Simulation summary

With DFT (r2SCAN), we obtain for Ga13Rh2 in P-1, No. 2 a plasma frequency of 3.86 eV, a Fermi velocity vF (rms) of 6.56 ×10⁵ m/s, an electrical resistivity times electron MFP of 24.1 ×10⁻¹⁶ Ω m², an ωp,min of 2.48 eV, a highest plasma frequency ωp in any direction of 5.00 eV and a ρλ product along the best axis of 15.5 ×10⁻¹⁶ Ω m².

With DFT (r2SCAN), we obtain for Ti2NiPd in Pm a plasma frequency of 3.30 eV, a Fermi velocity vF (rms) of 2.64 ×10⁵ m/s, an electrical resistivity times electron MFP of 13.1 ×10⁻¹⁶ Ω m², an ωp,min of 2.77 eV, a highest plasma frequency ωp in any direction of 4.10 eV and a ρλ product along the best axis of 9.01 ×10⁻¹⁶ Ω m².

Calculations on Ca3Sn4Sr2 in P21/c, No. 14 with DFT (r2SCAN) yield a plasma frequency of 1.38 eV, a Fermi velocity vF (rms) of 1.71 ×10⁵ m/s, an electrical resistivity times electron MFP of 49.9 ×10⁻¹⁶ Ω m², an ωp,min of 1.02 eV, a highest plasma frequency ωp in any direction of 1.53 eV and a ρλ product along the best axis of 41.9 ×10⁻¹⁶ Ω m².

Calculations on Pt8SrY3 in P3m1, No. 156 with DFT (r2SCAN) yield a plasma frequency of 2.85 eV, a Fermi velocity vF (rms) of 3.32 ×10⁵ m/s, an electrical resistivity times electron MFP of 21.7 ×10⁻¹⁶ Ω m², an ωp,min of 2.74 eV, a highest plasma frequency ωp in any direction of 3.06 eV and a ρλ product along the best axis of 19.1 ×10⁻¹⁶ Ω m².